| formula | space group | system | theory | remark | result |
|---|---|---|---|---|---|
| hafnium zirconate | Pc | vacancy-hydrogen pair (V_O–H_i), O site, 1 Hf + 2 Zr neighbours at a mean 2.11 Å, net moment 0 μB at charge -1 and 1 μB at charge -2, metastable form at charge -1 | HSE06 | such values missed their lab check | reorganisation energy λ for q = -1, starting at the q = -2 equilibrium geometry 0.99 eV; Huang–Rhys factor S for relaxation in charge state -1 from the geometry of charge state -2 32; effective phonon energy ħΩ in charge state -1, along the -1/-2 configuration coordinate 24 meV; reorganisation energy λ for q = -2, starting at the q = -1 equilibrium geometry 0.85 eV; Huang–Rhys factor S for relaxation in charge state -2 from the geometry of charge state -1 26; effective phonon energy ħΩ in charge state -2, along the -1/-2 configuration coordinate 25 meV |
| near-interface Si dangling bond backed by three O, SiO2 on Si0.75Ge0.25(110) strained to Si | - | 4.3 Å into the amorphous SiO2 from interface 2, total charge 0, reaction: Si-Cl + H2O → Si-OH + HCl | HISS + transition-state theory with a kT/h prefactor | one path at one site in one model; an end point may not be fully relaxed; not checked against measurements | zero-point-corrected log10 of the reverse reaction rate in s⁻¹ at 125 °C 4.8; zero-point-corrected log10 of the reverse reaction rate in s⁻¹ at 400 °C 8.4 |
| non-crystalline In–Ga–Zn oxide with [In]:[Ga]:[Zn] = 1:1:4 | - | O atom (neighbours Zn at 1.94 Å (which has 4 O), Zn at 2.02 Å (4 O), Zn at 2.13 Å (3 O), In at 2.15 Å (5 O); 2.59 Å from the defect) at an O vacancy (charge 0; the missing O was bonded to 1 In and 3 Zn; nearest metals Zn at 1.5 Å, Zn at 1.6 Å, Zn at 1.6 Å, In at 2.4 Å and Zn at 3.6 Å), spectrum broadened by 1 eV, photon energies calibrated using the experimental ZnO peak | r2SCAN with half a core hole | not checked against measurements; a learned potential made the glass | maximum cross-section σ_max of the 1st of 2 O K-edge absorption peaks 1.30 Mb; oxygen K-edge photoabsorption cross section at peak 2 of 2 0.58 Mb |
| 16-formula-unit cell of α-PbO2-phase TiO2 containing 1 Bi and 1 Ta in place of Ti atoms | - | lowest-energy configuration found, zero stress, space group P1 | HSE06 on r2SCAN+rVV10 geometries | not checked against measurements; the α-PbO2-type cell's phonons weren't tested | theoretical energy gap 3.0 eV |